formula & space group & functional & remark & maximum atom-resolved spin moment [μ_B] \\
\hline
Mo$_3$VTe$_8$ & P$\bar{6}$m2 & vdW-DF-cx & doubtful: the moment doesn't fit the electron count, so bands are partly filled on this k-mesh & 0.924 \\